| compound | system | functional | mean Bader charge of Er [e] | mean Bader charge of Hf [e] | mean Bader charge of Zr [e] | mean Bader charge of O [e] |
|---|---|---|---|---|---|---|
| polar orthorhombic (Pca21) Hf0.5Zr0.5O2 with Er on 6.25% of the cation sites and compensating vacancies on 1.56% of the O sites | clamped to the polar phase's (001) plane at -2% biaxial strain, in its own lowest orientation, one quasi-random Hf15Zr15Er2O63 cell | r²SCAN+rVV10 | 2.20 | 2.73 | 2.68 | -1.36 |